DFT results

According to DFT-LDA, the P21/c monoclinic phase of HfO₂ with Sc dopants at 6.25% of cation sites and charge-neutralizing O vacancies at 1.56% of sites (coherent with the (001) plane of the polar phase at +3% biaxial strain, in its own most stable orientation, one SQS supercell (Hf₃₀Sc₂O₆₃)) (remark: not checked against measurements) has a total energy difference with respect to the Pca2_1 ferroelectric film of -118.7 meV per formula unit. According to r2SCAN+rVV10, polar o-ZrO₂ with 6.25% of the cations replaced by Ga and 1.56% of the O sites left vacant as compensation (coherent with the (111) plane of the polar phase at +1% biaxial strain, in its own most stable orientation, one SQS supercell (Zr₃₀Ga₂O₆₃)) (remark: not checked against measurements) has a total energy difference with respect to the Pca2_1 ferroelectric film of 0.0 meV per formula unit. At the DFT-LDA level, polar o-HfO₂ with 6.25% of the cations replaced by Y and 1.56% of the O sites left vacant as compensation (coherent with the (111) plane of the polar phase at +1% biaxial strain, in its own most stable orientation, one SQS supercell (Hf₃₀Y₂O₆₃)) (remark: not checked against measurements) shows a total energy difference with respect to the Pca2_1 ferroelectric film of 0.0 meV per formula unit. According to r2SCAN+rVV10, the P21/c monoclinic phase of HfO₂ with Ba dopants at 6.25% of cation sites and charge-neutralizing O vacancies at 3.12% of sites (coherent with the (111) plane of the polar phase at -2% biaxial strain, in its own most stable orientation, one SQS supercell (Hf₃₀Ba₂O₆₂)) (remark: not checked against measurements; the monoclinic phase is strongly distorted) has a total energy difference with respect to the Pca2_1 ferroelectric film of 10.6 meV per formula unit. At the r2SCAN meta-GGA level, tetragonal (P42/nmc) ZrO₂ with uncompensated O vacancies on 1.56% of the O sites (lattice-matched to the (001) plane of the polar phase at -2% biaxial strain, in its own lowest-energy orientation, Zr₃₂O₆₃ supercell) (remark: the same calculation in r2SCAN+rVV10 missed its lab check) shows a total energy difference with respect to the Pca2_1 ferroelectric film of 18.3 meV per formula unit. At the HSE06 on r2SCAN+rVV10 geometries level, antipolar orthorhombic (Pbca) ZrO2 with In on 6.25% of the cation sites and compensating vacancies on 1.56% of the O sites (clamped to the polar phase's (001) plane at +2% biaxial strain, in its own lowest orientation, one quasi-random Zr30In2O63 cell) (remark: not checked against measurements) shows a total energy difference with respect to the Pca2_1 ferroelectric film of -9.6 meV per formula unit.